Computed values

Crystal; Space group; Case; Theory; Remark; Result
orthorhombic Fe2CoPtB2; Fmm2, no. 42; neutral missing B atom (V_B), relative to the pure elements, supercell of 36 atoms; PET-OMat-S (machine-learned potential); -; formation energy 0.54 eV
wurtzite-derived Mg2SbN3(100) surface; -; 5.1 Å slab; SevenNet-0 (machine-learned potential); -; surface energy 1.22 J/m²
Sc2Zr6SO; Fm-3m; -; SCAN; doubtful: it includes the strain energy of another functional's geometry; energy of mixing from ScZr3O and ScZr3S in the Pm-3m structure -59.15 meV/atom
hexagonal MgTa3B8; P6/mmm, no. 191; neutral missing Ta atom (V_Ta) (site 2 of 2), relative to the pure elements, supercell of 48 atoms; PET-OMat-S (machine-learned potential); -; formation energy 2.54 eV
tetragonal SrMg2SnSi; I4mm, no. 107; -; v2-sregTM; -; density of states within about 0.2 eV of the Fermi level 0.330 states/eV per atom
monoclinic PbSn5Se6(010) surface; C2/m, no. 12; 12.7 Å slab; GGA-PBEsol; -; surface energy 0.36 J/m²
tetragonal Pd4Zn2GaSn; P4/mmm, no. 123; Cd dopant on a Zn site (Cd_Zn) (14-fold site), 1 of 8 replaced; PET-OMat-S (machine-learned potential); -; substitution energy 0.18 eV
tetragonal Ni6GeTe2(100) surface; I4mm, no. 107; 5.5 Å slab; HSEsol; doubtful: it includes the strain energy of another functional's geometry; surface energy 1.36 J/m²
16H polytype of CdI2; P63mc; sheet, 1 layer; HSE06+D3; -; ionization potential 7.01 eV
monoclinic Ge4S2SeTe(010) surface; P2_1/m, no. 11; 3.9 Å slab; HSE06; -; calculated band gap 1.34 eV
tetragonal U2Pd2In(100) surface; P4/mbm, no. 127; 7.5 Å slab; SOGGA; -; "density of states within about 0.2 eV of the Fermi level 1.866 states/eV per atom; spin polarisation near the Fermi level 9.50 %; largest spin moment on one atom 0.317 μB"
tetragonal Rb2GeBr2I2(100) surface; I4/mmm, no. 139; 13.6 Å slab; GGA-PBEsol; -; electron affinity 3.62 eV